Calculated properties

Formula  Symmetry  Case  Theory  Density of states within about 0.4 eV of the Fermi level [states/eV per atom]
Cr₃N  P312  -  DFT (r2SCAN)  0.942
Co₈MoNb₃  Cm  neutral Co-site vacancy (site 2 of 6), 36-atom cell  DFT (LDA)  1.455
VNb₄ZrN₆  R3  neutral N-site vacancy (site 1 of 2), 48-atom cell  DFT (r2SCAN)  0.340
AgLaMg  P31m  Pt substitutional on Ag (next to 3 La and 6 Mg), 1 in 9  DFT-PBEsol  0.966
Al₃NbTi₂  Cmmm  neutral Ti-on-Nb antisite, 36-atom cell  rev-vdW-DF2  0.743
Nb3Si2  P4/mbm  -  r2SCAN+D3(BJ)-ATM  0.537
PtLa₄  I4/m  neutral C interstitial defect, 25-atom cell  DFT-PBEsol  1.217
Al₉Ag₂Ca₃  C2/m  neutral Ca-site vacancy (12-fold site), 28-atom cell  hybrid DFT (HSE06)  0.239